With DFT-LDA, we obtain for PbPd3Se4 (Pmmm) (in the unit cell of PbPd3S4) a density of states within about 0.2 eV of the Fermi level of 0.306 states/eV per atom.
Calculations on HfZrSe4 (R-3m) (at 6 GPa) with GGA-PBEsol yield a density of states within about 0.2 eV of the Fermi level of 0.367 states/eV per atom.
With GGA-PBE, we obtain for EuMg2Sb2 (P-3m1) (at 6 GPa) (remark: doubtful) a density of states within about 0.2 eV of the Fermi level of 0.369 states/eV per atom and a spin polarisation near the Fermi level of 89.04 %.
Calculations on ordered Mo0.25W0.75 (Fm-3m) (biaxially strained by -2% in the (001) plane) with GGA-PBEsol (remark: doubtful: the k-mesh, or the interpolation on it, may be too coarse) yield a density of states within about 0.2 eV of the Fermi level of 0.512 states/eV per atom and a mean Fermi velocity of 5.579 10⁵ m/s.
With GGA-PBE, we obtain for LaMg2Ge2 (P-3m1) (in the unit cell of LaAl2Ge2) a density of states within about 0.2 eV of the Fermi level of 0.516 states/eV per atom.
Calculations on α-NiS (P6_3/mmc) (+2% (0001) biaxial strain, out-of-plane dimension fixed) with RPBE yield a density of states within about 0.2 eV of the Fermi level of 0.760 states/eV per atom, a mean Fermi velocity of 3.289 10⁵ m/s, an energy relative to the unstrained cell of 10.40 meV/atom and a mean in-plane stress, positive in tension of 5.684 GPa.
Calculations on a sheet of TiSSe with LDA+SOC yield a density of states within about 0.2 eV of the Fermi level of 0.221 states/eV per atom.
With WC, we obtain for ordered In0.5Ga0.5Bi (P3m1) a density of states within about 0.2 eV of the Fermi level of 0.088 states/eV per atom.
With GGA-PBEsol, we obtain for CsCl-type ScCd a density of states within about 0.2 eV of the Fermi level of 1.054 states/eV per atom, a mean Fermi velocity of 3.301 10⁵ m/s, a Drude plasma energy (mean over directions) of 4.167 eV and a resistivity times mean free path, ρλ (mean over directions) of 11.23 10⁻¹⁶ Ω m².
Calculations on B20 NiSi (P213) with GGA-PBE yield a density of states within about 0.2 eV of the Fermi level of 0.344 states/eV per atom.
With r²SCAN, we obtain for CoNi4Al5 (P4/mmm) (-1% uniaxial deformation along [100]) a density of states within about 0.2 eV of the Fermi level of 0.436 states/eV per atom.
Calculations on MnNi2Ge (Fm-3m) (in the unit cell of MnNi2Sb) with GGA-PBE yield a density of states within about 0.2 eV of the Fermi level of 0.712 states/eV per atom, a mean Fermi velocity of 4.018 10⁵ m/s, a spin polarisation near the Fermi level of -20.97 % and a largest spin moment on one atom of 3.661 μB.